Calculated properties

One F atom captured by the Ir monovacancy in cubic IrAl intermetallic (Pm3̄m) (F in 6-fold Al coordination) was studied in PBEsol on rescaled r²SCAN geometries (remark: not checked against measurements; the real crystal is probably full of vacancies, unlike this ideal one), where its ZPE-uncorrected E_bind(F_i–vacancy) with attraction taken as positive equals 3.60 eV and its vacancy trap binding energy for the fluorine interstitial (attraction positive, r2SCAN ZPVE included) equals 3.63 eV.
F trapped at a vacancy of Si in Ni3Si (Pm-3m) (F next to 12 Ni) was studied in PBEsol on rescaled r²SCAN geometries (remark: not checked against measurements), where its ZPE-uncorrected E_bind(F_i–vacancy) with attraction taken as positive equals 2.95 eV.
F trapped at a vacancy of Si in NiSi (Pnma) (F next to 3 Ni) was studied in DFT-r2SCAN (remark: not checked against measurements), where its ZPE-uncorrected E_bind(F_i–vacancy) with attraction taken as positive equals 2.44 eV and its E_bind(F_i–vacancy) incl. ZPE (attraction positive) equals 2.46 eV.
Within RPBE on rescaled r²SCAN geometries, one F atom captured by the Ir monovacancy in tetragonal iridium oxide (IrO₂) (P4₂/mnm) (F with 2 Ir and 1 O neighbors, host O shifted to off-lattice positions) (remark: not checked against measurements) is found to have a ZPE-uncorrected E_bind(F_i–vacancy) with attraction taken as positive of 1.24 eV and a vacancy trap binding energy for the fluorine interstitial (attraction positive, r2SCAN ZPVE included) of 1.25 eV.
Within PBEsol on rescaled r²SCAN geometries, one F atom captured by the Ta monovacancy in trigonal ditantalum nitride (Ta₂N) (P3̄1m) (F coordination: 3 Ta + 3 N) (remark: not checked against measurements) is found to have a ZPE-uncorrected E_bind(F_i–vacancy) with attraction taken as positive of 2.64 eV and a vacancy trap binding energy for the fluorine interstitial (attraction positive, r2SCAN ZPVE included) of 2.66 eV.
Within PBEsol on rescaled r²SCAN geometries, F trapped at a vacancy of Al in TiAl (P4/mmm) (F next to 4 Ti) (remark: not checked against measurements; run without spin, though r2SCAN would give the crystal moments) is found to have a ZPE-uncorrected E_bind(F_i–vacancy) with attraction taken as positive of 1.98 eV and a vacancy trap binding energy for the fluorine interstitial (attraction positive, r2SCAN ZPVE included) of 1.98 eV.
The F–vacancy complex in cubic aluminum (Al) (Fm3̄m) (F in 3-fold Al coordination) was studied in r²SCAN+rVV10 on rescaled r²SCAN geometries (remark: not checked against measurements), where its ZPE-uncorrected E_bind(F_i–vacancy) with attraction taken as positive equals 1.09 eV and its vacancy trap binding energy for the fluorine interstitial (attraction positive, r2SCAN ZPVE included) equals 1.08 eV.
Within PBEsol on rescaled r²SCAN geometries, one F atom captured by the Al monovacancy in cubic cobalt aluminide (CoAl) (Pm3̄m) (4 Al and 1 Co neighbouring F, after migration of one Co from its own sublattice to that of Al) (remark: not checked against measurements; run without spin, though r2SCAN would give the crystal moments; run without spin, though it lies lower with spin) is found to have a ZPE-uncorrected E_bind(F_i–vacancy) with attraction taken as positive of 2.73 eV and a vacancy trap binding energy for the fluorine interstitial (attraction positive, r2SCAN ZPVE included) of 2.77 eV.